| crystal | symmetry | case | observed | method | remark | result |
|---|---|---|---|---|---|---|
| silicon monophosphide | - | neutral Si antisite on the P site (SiP) (site 3 of 3) in a sheet, P-rich environment, 36 atoms per supercell | - | r²SCAN | - | formation enthalpy 2.20 eV |
| AlGaP2 (aluminum gallium phosphide) | P4/mmm | neutral P self-interstitial (P_i), 32-atom simulation cell | - | SCAN | - | electronic DOS in a window of about ±0.4 eV centered on the Fermi energy 0.246 states/eV per atom |
| Al1 Br2 Cl4 Cs2 In1 | I4/mmm | - | - | SevenNet-0+D3(BJ) (machine-learned potential) | - | mean atomic volume 32.4 Å³/atom |
| Au2 I1 S3 | R-3m | neutral Au monovacancy (VAu) (6-fold site), 24-atom simulation cell | - | PBEsol | - | average displacement of first-nearest-neighbor atoms away from the defect site -0.366 Å; max. displacement of host atoms 2.915 Å |
| Bi2 Se2 Te1 | - | freestanding sheet | - | SCAN | - | EA 4.95 eV |
| CaCuP (calcium copper phosphide) | P63/mmc | neutral Ca monovacancy (VCa), 24-atom simulation cell | - | r²SCAN | - | electronic DOS in a window of about ±0.4 eV centered on the Fermi energy 0.202 states/eV per atom |
| Mo4Re intermetallic | C2/m | (100) face, thickness t = 6.4 Å | - | PBEsol | - | WF 4.31 eV |
| magnesium silicon arsenide | P3m1 | - | - | PET-OMat-S (machine-learned potential) | without LO-TO splitting | highest phonon wavenumber at q = 0 (without LO–TO splitting) 403 cm⁻¹ |
| P4 S3 Se3 | Cm | neutral S monovacancy (VS) (2-fold site), 30-atom simulation cell | - | PBE+D3(BJ) | - | electronic DOS in a window of about ±0.4 eV centered on the Fermi energy 0.238 states/eV per atom |
| Al2 Cl3 Ga2 P3 | C2 | (100) face, thickness t = 20.5 Å | - | PET-OMat-S (machine-learned potential) | - | surface energy σ 0.39 J/m^2 |
| TiNbSi4 (titanium niobium silicide) | F222 | (110) face, thickness t = 8.3 Å | - | PBEsol | - | WF 4.26 eV |
| As1 Bi4 Br1 Te4 | C2/m | - | - | PBE+D3 | - | computed bandgap 0.00 eV |
| MgO | Fm-3m | (110) surface, 10.5 Å film | bulk MgO (rocksalt, Fm-3m): band gap 7.67 eV (direct) | PW91 | - | computed bandgap 2.08 eV |
| Sr4Bi3 intermetallic | I-43d | neutral Bi self-interstitial (Bi_i), 28-atom simulation cell | - | rSCAN | - | electronic DOS in a window of about ±0.4 eV centered on the Fermi energy 0.269 states/eV per atom |
| HgIn intermetallic | - | (11-20) thin film, slab thickness of about 7 Å | - | PBE | - | WF 4.06 eV |
| niobium(IV) carbide | F-43m | (110) face, thickness t = 5.1 Å | NbC (Fm-3m): work function 4.02 eV (298 K) | PBEsol | - | WF 3.96 eV |
| As3 Nb2 P1 | Cm | (010) face, thickness t = 6.7 Å | - | PBEsol | - | surface energy σ 1.82 J/m^2 |
| cubic strontium titanium oxide | Pm-3m | Nb incorporated on the Ti sublattice (NbTi), 1-in-7 replacement | - | MACE-MPA-0 (machine-learned potential) | - | ΔE_sub 1.13 eV |
| InGa2AlAs4 | R3m | Sb substituting for As (next to 4 Ga), 1 in 16 | - | PBE | - | unit cell dimension a 4.162 Å; unit-cell edge length c 40.83 Å; avg. dopant–NN distance (4 neighbors) 2.635 Å; change in cell volume per atom 1.572 % |
| Ga4AlSb5 (gallium aluminum antimonide) | Cm | - | - | r²SCAN | - | unit cell dimension a 7.522 Å; cell parameter along the b axis 21.73 Å; unit-cell edge length c 4.350 Å |
| SnSi5 (tin silicide) | P-3m1 | B incorporated on the Si sublattice (BSi) (site 4 of 5), 1-in-30 replacement | - | PET-OMat-S (machine-learned potential) | - | ΔE_sub 0.18 eV |
| lutetium nickel borocarbide | I4/mmm | (100) face, thickness t = 5.1 Å | - | PBE | - | WF 4.10 eV |
| Ge1 La1 Sn1 | I-4m2 | (100) face, thickness t = 4.3 Å | - | LDA | - | electronic DOS in a window of about ±0.2 eV centered on the Fermi energy 0.673 states/eV per atom |
| ScGa3O6 (scandium gallium oxide) | P-3m1 | - | - | PBE | - | unit cell dimension a 3.256 Å; unit-cell edge length c 12.02 Å |
| TiWC (titanium tungsten carbide) | P3m1 | - | - | PET-OMAD-S (machine-learned potential) | - | Hill-averaged shear modulus G_H 103.5 GPa; E_VRH 269.9 GPa; c11 428.8 GPa; c12 125.7 GPa; c13 134.7 GPa; c33 410.1 GPa |
| In1 Sb3 Se3 Te3 | - | neutral Te antisite on the Se site (TeSe) (site 2 of 3) in a sheet, 20-atom supercell, referenced to the pure elements | - | optB88-vdW | doubtful: it includes the strain energy of another functional's geometry | formation enthalpy 0.21 eV |
| AgAlCl4 | C2/m | sheet, 1 layer | - | LDA | - | EA 3.60 eV |
| CrMoN2 (chromium molybdenum nitride) | P63/mmc | - | - | SevenNet-0 (machine-learned potential) | - | c44 38.54 GPa; Poisson's ratio (Voigt–Reuss–Hill average) 0.363 |
| Li2NbBiO6 (lithium niobium bismuth oxide) | R-3 | - | - | PBEsol | without LO-TO splitting | highest phonon wavenumber at q = 0 (without LO–TO splitting) 750 cm⁻¹ |
| S1 Sb4 Se3 Te2 | Cm | - | - | PBE+D3(BJ) | - | average distance from Te to its 3 nearest neighbors 3.015 Å; average distance from S to its 3 nearest neighbors 2.699 Å |
| BaMg2N2 (barium magnesium nitride) | - | (110) thin film, about 11 Å thick, orientation given in the ordered crystal's axes, with calcium in place of the outermost barium | - | r²SCAN | - | ionization potential (IP) 3.38 eV |
| wurtzite CdTe | P63mc | (11-20) surface, 11.5 Å film | CdTe (zinc blende, F-43m): electron affinity 4.28 eV (300 K) | PBE+D3(BJ) | - | EA 3.80 eV |